DFT results

| compound | symmetry | method | remark | energy relative to the composition-weighted average of Cs2TeBr4I2 and K2TeBr4I2 in their I4/mmm forms [meV atom⁻¹] |
|---|---|---|---|---|
| tetragonal CsKTeBr4I2 | I-4m2 | LDA | doubtful: it includes the strain energy of another functional's geometry | 2.565 |